DFT results

| compound | case | method | remark | transition level above valence band of Al0.5Ga0.5N (+2/+1) [eV] | transition level below conduction band of Al0.5Ga0.5N (+2/+1) [eV] |
|---|---|---|---|---|---|
| an N vacancy near the interface of pseudomorphic Al0.5Ga0.5N on GaN(0001) | 6.0 Å into the Al0.5Ga0.5N from interface 1, the Ga face, (0001), of GaN against Al0.5Ga0.5N, at a site bonded to 2 Al + 2 Ga | HSE06 | one site in one model; a metastable level; this method missed its lab check | 0.83 | 3.32 |